Computed values

With DFT-r2SCAN, we obtain for Zr6MoIn5 [P2/m] an average QTAIM charge of Zr of 0.97 e, an average QTAIM charge of Mo of -1.11 e and an average QTAIM charge of In of -0.94 e.

Calculations on ordered Cs0.5Rb0.5I [P4/mmm, no. 123] with r²SCAN+rVV10 yield an average QTAIM charge of Cs of 0.80 e, an average QTAIM charge of Rb of 0.83 e and an average QTAIM charge of I of -0.81 e.

Calculations on InPdSr [Pnma, no. 62] with DFT-r2SCAN yield an average QTAIM charge of Sr of 1.33 e, an average QTAIM charge of Pd of -1.21 e and an average QTAIM charge of In of -0.11 e.

Calculations on La2PtSi [Amm2, no. 38] with DFT-r2SCAN yield an average QTAIM charge of La of 1.43 e, an average QTAIM charge of Pt of -1.71 e and an average QTAIM charge of Si of -1.14 e.

Calculations on Na3Sr3Bi2Sb [P-62m] with r²SCAN+rVV10 yield an average QTAIM charge of Na of 0.77 e, an average QTAIM charge of Sr of 1.37 e, an average QTAIM charge of Bi of -2.11 e and an average QTAIM charge of Sb of -2.20 e.

Calculations on Ge4La3Zn2 [C2/m, no. 12] with DFT-r2SCAN yield an average QTAIM charge of La of 1.41 e, an average QTAIM charge of Zn of -0.01 e and an average QTAIM charge of Ge of -1.05 e.

Calculations on LaPtY [P4/nmm, no. 129] with DFT-r2SCAN yield an average QTAIM charge of La of 1.10 e, an average QTAIM charge of Y of 1.51 e and an average QTAIM charge of Pt of -2.61 e.

Calculations on FeLu2O6Ti [P-1, no. 2] with r²SCAN+U yield an average QTAIM charge of Lu of 2.20 e, an average QTAIM charge of Fe of 1.47 e, an average QTAIM charge of Ti of 2.37 e and an average QTAIM charge of O of -1.37 e.

With r²SCAN+rVV10, we obtain for Br8In3NaTl4 [R-3m, no. 166] an average QTAIM charge of Na of 0.89 e, an average QTAIM charge of Tl of 0.66 e, an average QTAIM charge of In of 0.72 e and an average QTAIM charge of Br of -0.71 e.

Calculations on Br4InKRb2 [P2/m, no. 10] with r²SCAN+rVV10 yield an average QTAIM charge of Rb of 0.83 e, an average QTAIM charge of K of 0.84 e, an average QTAIM charge of In of 0.72 e and an average QTAIM charge of Br of -0.81 e.

With r²SCAN+rVV10, we obtain for P10Sr11 [Immm, no. 71] an average QTAIM charge of Sr of 1.38 e and an average QTAIM charge of P of -1.52 e.

Calculations on ordered InAs0.5P0.5 [I-42d, no. 122] with r²SCAN+rVV10 yield an average QTAIM charge of In of 0.90 e, an average QTAIM charge of As of -0.85 e and an average QTAIM charge of P of -0.95 e.

Calculations on Pd3Sc2Zn4 [C2/m, no. 12] with DFT-r2SCAN yield an average QTAIM charge of Sc of 1.57 e, an average QTAIM charge of Pd of -0.92 e and an average QTAIM charge of Zn of -0.10 e.

Calculations on FeHfO6Sr2 [C2/m, no. 12] with r²SCAN+U yield an average QTAIM charge of Sr of 1.63 e, an average QTAIM charge of Fe of 2.00 e, an average QTAIM charge of Hf of 2.62 e and an average QTAIM charge of O of -1.31 e.

Calculations on N2TaY [R-3m, no. 166] with DFT-r2SCAN yield an average QTAIM charge of Y of 1.76 e, an average QTAIM charge of Ta of 2.07 e and an average QTAIM charge of N of -1.92 e.

With DFT-r2SCAN, we obtain for Fe8Mo3Nb [P3m1, no. 156] an average QTAIM charge of Nb of 1.01 e, an average QTAIM charge of Mo of 0.24 e and an average QTAIM charge of Fe of -0.22 e.

With DFT-r2SCAN, we obtain for MoNiPt6 [C2/m, no. 12] an average QTAIM charge of Mo of 1.32 e, an average QTAIM charge of Ni of 0.51 e and an average QTAIM charge of Pt of -0.31 e.

With DFT-r2SCAN, we obtain for LaLi6Pd2 [P4/mmm, no. 123] an average QTAIM charge of Li of 0.83 e, an average QTAIM charge of La of 1.49 e and an average QTAIM charge of Pd of -2.06 e.

Calculations on Ca3In3NiSi2 [P-62m, no. 189] with DFT-r2SCAN yield an average QTAIM charge of Ca of 1.35 e, an average QTAIM charge of Ni of -0.83 e, an average QTAIM charge of In of -0.14 e and an average QTAIM charge of Si of -1.39 e.

Calculations on CuGe2Sc2 [C2/m, no. 12] with DFT-r2SCAN yield an average QTAIM charge of Sc of 1.50 e, an average QTAIM charge of Cu of -0.47 e and an average QTAIM charge of Ge of -1.26 e.

Calculations on C15H16ClN3O4 [P-1] with r²SCAN+rVV10 yield an average QTAIM charge of C of 0.19 e, an average QTAIM charge of H of 0.13 e, an average QTAIM charge of O of -1.05 e, an average QTAIM charge of N of -1.32 e and an average QTAIM charge of Cl of 3.30 e.

Calculations on Ti2WZr [P4/mmm, no. 123] with DFT-r2SCAN yield an average QTAIM charge of Zr of 0.14 e, an average QTAIM charge of Ti of 0.81 e and an average QTAIM charge of W of -1.72 e.

With r²SCAN+rVV10, we obtain for BrI5K6 [C2/m, no. 12] an average QTAIM charge of K of 0.83 e, an average QTAIM charge of I of -0.82 e and an average QTAIM charge of Br of -0.85 e.

With r²SCAN+U, we obtain for Li2CuW2O8 [P-1] an average QTAIM charge of Li of 0.91 e, an average QTAIM charge of Cu of 1.33 e, an average QTAIM charge of W of 3.16 e and an average QTAIM charge of O of -1.18 e.